First-principles data

crystal  space group  system  functional  remark  surface energy [J/m²]
VB  Pnma, #62  (001) surface plane, 4.3 Å film  HSE06  doubtful: it includes the strain energy of another functional's geometry  4.39
IrBiS  Pca21, #29  (100) surface plane, 9.2 Å film  r2SCAN  -  0.98
V4AgGaC2  P-6m2, #187  (11-20) surface plane, 5.8 Å film  HSE06  doubtful: it includes the strain energy of another functional's geometry  2.64
IrPdGe  P4/nmm  (100) surface, 9.6 Å film  WC  doubtful: it includes the strain energy of another functional's geometry  1.62
SrAg2GaSi  I4mm, #107  (100) surface plane, 6.7 Å film  HISS  doubtful: it includes the strain energy of another functional's geometry  0.97
TiMo2  I4/mmm  (110) surface, 6.6 Å film  r2SCAN  -  2.70
Sc4PdAg3  P4/mmm, #123  (110) surface plane, 11.8 Å film  HSE06  doubtful: it includes the strain energy of another functional's geometry  1.21
Ti3Mo5  C2/m  (010) surface, 9.0 Å film  PBEsol  -  2.57
ZrPbO4  I41/a, #88  (110) surface plane, 3.7 Å film  SOGGA  doubtful: it includes the strain energy of another functional's geometry  0.91
PtNi2Sn4  R-3m, #166  (0001) surface plane, 8.9 Å film  HSE06  doubtful: it includes the strain energy of another functional's geometry  0.99
Sc4Pd2Al  R-3m, #166  (0001) surface plane, 14.7 Å film  PBEsol  -  1.01
Ba2LaRh  P4/nmm  (100) surface, 10.2 Å film  HSE06  doubtful: it includes the strain energy of another functional's geometry  0.55
Fe2Co3Ni4  C2/m, #12  (100) surface plane, 10.0 Å film  SevenNet-l3i5 (machine-learned potential)  -  2.53
Y3IrAg2  P-3m1, #164  (10-10) surface plane, 8.6 Å film  vdW-DF3-opt2  doubtful: it includes the strain energy of another functional's geometry  1.26
V3Cr  P4/mmm, #123  (110) surface plane, 8.2 Å film  PBEsol  -  2.86
quaternary Heusler TiFeCoSn  -  (110) surface plane, 8.5 Å film  MACE-MPA-0 (machine-learned potential)  -  1.80
Zr2B  R3m  (11-20) surface, 9.5 Å film  r2SCAN  doubtful: the cells may differ in a second way, such as a distortion that only some of them made, so their differences needn't come from the stated change  2.12
MgRuCoSi  F-43m, #216  (110) surface plane, 12.3 Å film  PET-OMat-S (machine-learned potential)  -  1.52
Mn3Cu4Ge2  P-62m  (10-10) surface, 17.9 Å film  r2SCAN  -  1.25
In3Cu2Co2Sb3  P3m1  (11-20) surface, 4.1 Å film  HSE06  doubtful: it includes the strain energy of another functional's geometry  0.75
In2GaPSb2  I-4m2, #119  (100) surface plane, 6.6 Å film  r2SCAN+SOC  doubtful: it includes the strain energy of another functional's geometry  0.56
HfIrAl2  Cmcm, #63  (010) surface plane, 14.3 Å film  rev-vdW-DF2  doubtful: it includes the strain energy of another functional's geometry  2.12
PtZn3  Pmmn, #59  (100) surface plane, 4.4 Å film  HSE06  doubtful: it includes the strain energy of another functional's geometry  1.01
TiTa5  P21/m  (100) surface, 10.7 Å film  PET-MAD-S 1.6 (machine-learned potential)  -  2.82